First-principles data

La₅YAu₄Zn₂ (I4mm) by vdW-DF-C09 (remark: doubtful: it includes the strain energy of another functional's geometry) → energy of mixing from Y3Au2Zn and La3Au2Zn in the P4/mmm structure 7.363 meV/atom